## AlNaCs<sub>2</sub>H<sub>6</sub> [R-3m]
DFT-r2SCAN results
mean atoms-in-molecules (AIM) charge on Cs: 0.77 e
mean atoms-in-molecules (AIM) charge on Na: 0.84 e
mean atoms-in-molecules (AIM) charge on Al: 2.33 e
mean atoms-in-molecules (AIM) charge on H: -0.78 e

## Ra3RhO6 [C2/m]
DFT-r2SCAN results
mean atoms-in-molecules (AIM) charge on Ra: 1.61 e
mean atoms-in-molecules (AIM) charge on Rh: 2.01 e
mean atoms-in-molecules (AIM) charge on O: -1.14 e

## InPtYb [P-62m]
DFT-r2SCAN results
mean atoms-in-molecules (AIM) charge on Yb: 1.44 e
mean atoms-in-molecules (AIM) charge on Pt: -1.65 e
mean atoms-in-molecules (AIM) charge on In: 0.21 e

## C<sub>5</sub>H<sub>9</sub>Cl<sub>4</sub>FeN<sub>2</sub> [P2<sub>1</sub>]
r2SCAN+rVV10 results
mean atoms-in-molecules (AIM) charge on N: -1.34 e
mean atoms-in-molecules (AIM) charge on H: 0.11 e
mean atoms-in-molecules (AIM) charge on Fe: 1.53 e
mean atoms-in-molecules (AIM) charge on C: 0.51 e
mean atoms-in-molecules (AIM) charge on Cl: -0.60 e